Calculated properties

AgInSe2 in R-3m (+1.5% uniaxial strain along [1-100], other dimensions held) was studied in r²SCAN, where its mean NN distance equals 2.805 angstrom, its minimum first-shell coordination distance d_min of Se equals 2.780 angstrom and its longest center-to-vertex distance in the Se coordination polyhedron equals 2.887 angstrom.

Within r²SCAN, InGa2Zn in P4/mmm (with the lattice vectors of InGa2Sn) is found to have a mean NN distance of 3.109 angstrom and a mean distance d_avg of the 14 nearest atoms from the Zn site of 3.310 angstrom.

TaWCo4 in Cmmm (with the lattice vectors of TaWMo4) was studied in GGA-PBEsol, where its mean NN distance equals 2.611 angstrom and its mean distance d_avg of the 8 nearest atoms from the Co site equals 2.772 angstrom.

MoZn2Al in P4/mmm (strained +4.5% in shear between [100] and [001]) was studied in r²SCAN, where its mean NN distance equals 2.662 angstrom, its minimum first-shell coordination distance d_min of Zn equals 2.662 angstrom and its longest center-to-vertex distance in the Zn coordination polyhedron equals 2.813 angstrom.